Ca2MgZn4Al3 [C222], nickel-on-aluminum substitution (NiAl) (5-fold site), site fraction 1/9 | r2SCAN meta-GGA (remark: doubtful: it includes the strain energy of another functional's geometry) | substitution energy: 0.57 eV